[LAK on r2SCAN geometries] amorphous oxide with a metal composition of In:Ga:Zn = 3:1:1, O atom (bonded to 4 In; 2.59 Å from the defect) at interstitial H (charge -1; as a hydroxyl; nearest metals In at 2.5 Å, Zn at 2.7 Å, In at 2.7 Å, In at 2.8 Å and In at 3.1 Å) (remark: such values missed their lab check; a learned potential made the glass; it may ionize in a larger cell; metals trap two of the electrons, and in HSE06 such forms are almost never as stable as charge +1; includes a lasting rearrangement of the glass): C_Q(¹⁷O) = -2.04 MHz
[HSE06 hybrid DFT] wurtzite GaN doped with Zr (6.25% of cation sites), charge-compensated by cation vacancies (2.08% of cation sites), stress-free, one quasi-random Ga44Zr3N48 cell, single domain (remark: not checked against measurements): elastic modulus C11 = 332 GPa, elastic modulus C12 = 131 GPa, elastic modulus C13 = 99 GPa, elastic modulus C33 = 347 GPa, elastic modulus C44 = 90 GPa
[rev-vdW-DF2] RuO4 adsorbate on Ru(10-11) (remark: this method missed its lab check on binding energies; some starts fell apart, so it may be short-lived): harmonic ΔG_ads at 200 °C, 10 Pa = -4.94 eV, harmonic ΔG_ads at 300 °C, 10 Pa = -4.68 eV, harmonic ΔG_ads at 400 °C, 10 Pa = -4.42 eV
[B2GP-PLYP-D3(BJ)//ωB97X-D3(BJ)] gaseous N2F2, name: difluorodiazene: VIE = 13.84 eV, adiabatic ionization energy = 12.58 eV